Calculated properties

* rubidium vanadium fluoride Rb2V2F11 (space group I4/mmm): r²SCAN crystal density 2.98 g/cm³, decomposition energy (negative if stable) 56 meV per atom, energy of cohesion 4.47 eV atom⁻¹, N(EF) 0.73 per eV per atom
* potassium sodium aluminum fluoride K2NaAlF6 (space group Fm-3m): G₀W₀@r²SCAN, before the exciton calculated QP gap Eg (G₀W₀, no e–h interaction) 12.38 eV
* Li2Os2B (space group P63/mmc): r²SCAN maximum on-site magnetic moment 0.09 Bohr magnetons, magnetization 0.04 T, magnitude of the spin polarization at the Fermi level 2 %
* BNa3O3 (space group Imm2): HSE06 calculated bandgap energy 4.66 eV
* aluminum molybdenum oxide AlMoO3 (space group R-3): HSE06 magnetic moment per atom 0.00 μ_B/atom
* CCa2Cr2Si2 (space group I4/mmm): r²SCAN+rVV10 maximum on-site magnetic moment 1.90 Bohr magnetons, magnetization 0.39 T, magnitude of the spin polarization at the Fermi level 49 %, energy of the lowest non-ferromagnetic order relative to the ferromagnetic state 4 meV per magnetic atom
* TlSr(NO2)3 (space group Cm): r²SCAN crystal density 3.93 g/cm³, decomposition energy (negative if stable) 171 meV per atom, energy of cohesion 4.06 eV atom⁻¹
* K2FeSe2 (space group Ibam): r²SCAN+rVV10 formation energy from the elements -1.05 eV atom⁻¹
* Li-Ta-Ir-Al compound Li5Ta4Ir9Al2 (space group R3m): PBE crystal density 14.71 g/cm³, decomposition energy (negative if stable) 32 meV per atom, energy of cohesion 6.27 eV atom⁻¹, N(EF) 0.35 per eV per atom
* rubidium indium telluride RbInTe3 (space group P21/c): r²SCAN+rVV10 (remark: the crystal is unstable) energy release (−ΔE) on reactive uptake of O2 5.01 eV per molecule
* Lu-Pd-Pb compound LuPdPb (space group F-43m): r²SCAN volume per atom 24.0 A^3/atom
* Li6LuSb3 (space group R-3m): r²SCAN+rVV10 formation energy from the elements -0.83 eV atom⁻¹